Relaxed structures from a DFT study of interstitial C near the interface of SiO2 on the polar faces of 4H-SiC

They can include metastable forms and reference structures, such as a clean host or a free molecule. Learned potentials proposed many of the starting structures, and made any amorphous part.

A periodic cell (C92H8O63Si120, charge +1, net moment 1 μB), relaxed in HSE06:
283
Lattice="11.0972 0 0 -0.4268 11.089 0 -0.8096 0.6209 25.9901" pbc="T T T"
C 4.111 4.607 0.603
C 3.18 7.613 0.613
C 7.965 1.044 0.749
C 4.953 1.614 0.699
C 10.025 3.067 0.73
C 6.171 6.852 0.713
C 8.291 9.035 0.696
C 10.861 0.13 0.757
C 1.918 2.379 0.772
C 7.057 3.891 0.803
C 9.255 6.055 0.766
C 0.202 8.301 0.808
C 5.318 9.812 0.789
C 2.331 10.559 0.763
C 1.078 5.346 0.956
Si 2.816 5.856 1.244
Si 3.654 2.876 1.297
Si 0.631 3.598 1.335
Si 7.893 7.314 1.319
Si 4.895 8.083 1.339
Si 7.047 10.325 1.284
Si 1.473 0.663 1.393
Si 6.615 2.176 1.391
Si 8.771 4.324 1.38
Si 5.778 5.126 1.355
Si 1.913 8.819 1.352
Si 9.999 9.513 1.378
Si 4.047 11.03 1.391
Si 9.649 1.381 1.485
Si -0.181 6.594 1.451
C 3.644 2.893 3.197
C 0.64 3.615 3.239
C 5.764 5.115 3.232
C 2.808 5.856 3.177
C 7.91 7.316 3.21
C 4.902 8.073 3.22
C 1.931 8.807 3.235
C 7.056 10.316 3.193
C 1.489 0.67 3.265
C 9.623 1.402 3.319
C 6.616 2.156 3.261
C 8.767 4.365 3.252
C -0.199 6.59 3.305
C 10.021 9.532 3.255
C 4.053 11.031 3.259
Si 2.362 4.13 3.832
Si 6.621 8.572 3.829
Si 6.192 0.429 3.874
Si 3.204 1.175 3.876
Si 0.232 1.905 3.915
Si 8.325 2.643 3.893
Si 5.335 3.39 3.871
Si 10.474 4.853 3.888
Si 7.476 5.6 3.863
Si 4.491 6.349 3.86
Si 1.526 7.077 3.867
Si 9.604 7.815 3.891
Si 3.63 9.305 3.878
Si 0.64 10.029 3.883
Si 8.749 10.762 3.895
C 2.363 4.129 5.737
C 7.472 5.602 5.749
C 4.484 6.35 5.749
C 6.615 8.568 5.729
C 6.191 0.42 5.76
C 3.204 1.174 5.769
C 0.222 1.904 5.788
C 8.32 2.64 5.77
C 5.335 3.386 5.759
C 10.467 4.854 5.766
C 1.517 7.08 5.754
C 9.604 7.817 5.77
C 3.63 9.305 5.766
C 0.642 10.033 5.773
C 8.746 10.764 5.773
Si 1.5 0.673 6.404
Si 9.601 1.403 6.385
Si 6.61 2.142 6.383
Si 3.632 2.896 6.393
Si 0.661 3.634 6.381
Si 8.754 4.367 6.375
Si 5.758 5.117 6.371
Si 2.786 5.849 6.388
Si -0.195 6.585 6.37
Si 7.888 7.334 6.366
Si 4.912 8.073 6.38
Si 1.928 8.803 6.394
Si 10.03 9.539 6.399
Si 7.039 10.282 6.395
Si 4.058 11.028 6.397
C 5.75 5.119 8.248
C -0.194 6.589 8.243
C 7.881 7.341 8.239
C 1.496 0.677 8.29
C 9.596 1.397 8.255
C 6.603 2.132 8.261
C 3.633 2.891 8.286
C 0.663 3.634 8.256
C 8.751 4.364 8.25
C 2.78 5.848 8.28
C 4.91 8.073 8.269
C 1.926 8.805 8.279
C 10.029 9.543 8.281
C 7.035 10.286 8.286
C 4.055 11.026 8.289
Si 10.058 3.111 8.847
Si 7.012 3.863 8.839
Si 9.182 6.122 8.824
Si 7.894 0.923 8.918
Si 4.903 1.658 8.939
Si 1.928 2.407 8.921
Si 4.055 4.615 8.916
Si 1.071 5.353 8.906
Si 6.185 6.838 8.892
Si 3.209 7.575 8.914
Si 0.215 8.308 8.899
Si 8.315 9.054 8.906
Si 5.33 9.791 8.925
Si 2.349 10.53 8.914
Si -0.647 11.273 8.907
C 10.066 3.098 10.706
C 6.999 3.853 10.688
C 9.178 6.127 10.671
C 7.893 0.928 10.829
C 1.924 2.416 10.823
C 4.058 4.616 10.819
C 1.069 5.349 10.811
C 6.182 6.836 10.787
C 3.211 7.578 10.815
C 0.208 8.303 10.788
C 8.309 9.054 10.802
C 5.326 9.791 10.829
C 2.341 10.532 10.799
C -0.654 11.281 10.797
C 4.898 1.655 10.863
Si 8.748 4.36 11.091
Si 1.486 0.683 11.402
Si 0.617 3.627 11.442
Si 5.788 5.099 11.391
Si 2.783 5.854 11.438
Si -0.241 6.567 11.388
Si 7.898 7.306 11.387
Si 1.911 8.807 11.411
Si 10.028 9.55 11.395
Si 7.033 10.289 11.449
Si 9.601 1.431 11.453
Si 6.621 2.171 11.453
Si 3.62 2.906 11.486
Si 4.918 8.066 11.463
Si 4.035 11.005 11.473
C 8.751 4.342 12.815
C 1.485 0.685 13.261
C 5.833 5.088 13.277
C 2.803 5.868 13.336
C -0.269 6.535 13.288
C 7.915 7.275 13.283
C 1.89 8.802 13.286
C 10.028 9.564 13.266
C 7.025 10.29 13.348
C 9.592 1.456 13.432
C 6.631 2.185 13.39
C 3.6 2.925 13.441
C 0.576 3.63 13.389
C 4.933 8.059 13.408
C 4.024 10.986 13.391
Si 10.21 4.797 13.834
Si 7.655 5.443 13.792
Si 9.613 7.816 13.837
Si 3.17 1.156 13.948
Si 8.369 2.886 13.874
Si 4.567 6.302 13.922
Si 1.436 7.075 13.876
Si 0.63 10.053 13.878
Si 8.74 10.777 13.939
Si 6.161 0.443 13.972
Si 0.232 1.883 13.981
Si 5.358 3.423 13.963
Si 2.267 4.198 13.983
Si 6.677 8.529 13.963
Si 3.567 9.222 14.019
C 8.741 4.412 15.131
H 1.28 7.143 15.325
O 9.562 7.935 15.47
O 0.685 10.229 15.525
O 5.957 0.49 15.587
O 2.957 1.056 15.583
O 0.419 1.673 15.649
O 5.49 3.635 15.604
O 2.03 4.489 15.594
O 4.783 6.161 15.564
O 7.006 8.55 15.598
O 3.341 8.948 15.642
O 8.75 10.5 15.573
Si 8.506 8.983 16.122
Si 1.531 0.569 16.195
H 8.729 4.457 16.217
Si 5.17 4.916 16.536
Si 2.393 5.154 17.01
Si 6.116 0.806 17.145
H 10.298 1.689 17.064
O 2.436 6.761 17.087
Si 3.07 8.26 17.09
O 7.329 1.871 17.274
O 3.848 4.587 17.424
O 6.248 5.267 17.693
O 8.77 8.876 17.694
O 1.649 0.448 17.807
O 4.794 1.497 17.833
O 4.51 8.212 17.815
O 6.023 10.456 17.836
O 9.888 1.473 17.912
O 2.038 9.103 18.015
O 1.375 4.555 18.132
Si 8.496 2.118 18.354
Si 5.566 9.114 18.625
O 8.712 3.71 18.651
O 8.941 6.408 18.777
Si 8.381 7.933 18.935
Si 1.432 10.32 18.882
O 6.774 8.114 19.051
Si 4.486 2.284 19.223
Si 5.882 5.037 19.29
O 2.974 2.877 19.459
O 5.501 3.484 19.476
Si 1.672 3.787 19.503
Si 8.694 5.024 19.592
O 0.002 10.035 19.577
O 7.965 1.325 19.668
H 4.829 5.932 19.771
O 0.415 2.951 20.038
O 4.855 9.633 19.966
O 2.432 10.616 20.138
O 7.213 5.222 20.207
O 9.101 8.482 20.266
O 4.773 1.212 20.382
O 1.806 5.154 20.594
Si 10.039 9.699 20.734
Si 3.963 10.763 20.668
O 9.807 4.769 20.784
Si 8.462 1.03 21.161
Si -0.608 3.346 21.238
O 9.085 10.899 21.19
O 0.918 6.982 21.403
O 9.332 2.326 21.583
C 1.218 5.759 21.555
O 7.188 0.807 22.122
O -0.246 9.196 22.063
O 4.373 10.599 22.226
O 0.394 3.473 22.528
Si 0.102 7.797 22.712
O 9.865 6.924 23.045
Si 5.52 11.401 23.052
Si 0.97 4.801 23.221
O 2.413 5.088 23.81
O 5.19 1.44 23.879
O 1.217 7.795 23.881
O 8.56 4.466 24.033
Si 9.49 5.813 24.216
O 6.137 10.523 24.238
O 9.65 2.05 24.285
O 4.35 3.662 24.349
O 4.969 6.024 24.299
O 6.733 8.158 24.345
O 3.958 8.26 24.276
O 2.242 10.079 24.303
O 8.705 10.392 24.337
O -0.018 11.354 24.33
O 2.65 1.601 24.406
O -0.09 5.2 24.367
Si 2.436 8.547 24.748
Si 4.126 2.159 24.82
Si 3.737 5.064 24.771
Si 5.304 7.517 24.844
Si 7.331 9.641 24.839
Si 1.478 11.347 24.918
Si 9.601 11.671 24.886
Si 8.688 3.136 25.022
O 7.37 2.149 25.354
O 8.825 6.735 25.35
H 1.067 2.967 25.668
H 6.253 4.495 25.7
H -0.635 8.872 25.705
H 4.473 10.448 25.687
